We ran HSE06 on RbSbF6 in R-3 and found that its computed direct band gap is 7.74 eV, its D_calc is 3.76 g/cm3 and its energy above the convex hull of competing phases is -271 meV atom⁻¹.
When Cl6FeNb in P-1 is calculated with r²SCAN+U, the magnetization M is 0.38 μ_B/atom.
We ran PBE on TbAuSi in P63/mmc and found that its V/N is 21.0 A^3/atom.
We ran r2SCAN on Bi-2212 (BSCCO-2212) in I4/mmm and found that its magnetization M is 0.00 μ_B/atom.
When CsWCl6 (cesium hexachlorotungstate(V)) in C2/c is calculated with r²SCAN+U+rVV10 (remark: the magnetic order is undecided), the magnetization M is 0.00 μ_B/atom.
When NaCeS2 in R-3m is calculated with PBE, the enthalpy of formation is -1.76 eV/atom.
When H3N7O2Si7 in P1 is calculated with PBEsol, the magnetization M is 0.00 μ_B/atom.
We ran HSE06 on M'-type lutetium orthotantalate and found that its computed VBM–CBM gap is 5.74 eV.
We ran r2SCAN on AlOs3Si2Zr3 in P-62m and found that its magnetization M is 0.00 μ_B/atom.
When Cl4CsHgLi in I-4 is calculated with HSE06 with spin-orbit coupling, the Rashba parameter at the conduction band minimum (HSE06) is 0.01 eV Å, the HSE06 VBM valley splitting is 0.000 meV and the difference between the minimum direct gap and the fundamental gap (HSE06+SOC) is 0.00 eV.
We ran HSE06 on F7LaV in Pmmn and found that its computed direct band gap is 3.44 eV.
When CaPPt in Pmc2_1 is calculated with r2SCAN, the magnetization M is 0.00 μ_B/atom.